Simulation summary

- underdense amorphous InGaZnO$_4$ of density 4.75 g/cm³, Zn atom (bonded to 4 O; 2.71 Å from the defect) at an O vacancy holding one H (charge -1; as H on metal; the missing O was bonded to 3 In; nearest metals In at 1.6 Å, In at 1.9 Å, In at 2.1 Å, Zn at 3.0 Å and Zn at 3.3 Å): HSE06 on r²SCAN geometries (remark: such values missed their lab check; a learned potential made the glass; it may ionize in a larger cell; metals trap two of the electrons, and in HSE06 such forms are almost never as stable as charge +1) ⁶⁷Zn quadrupolar coupling constant C_Q 38.4 MHz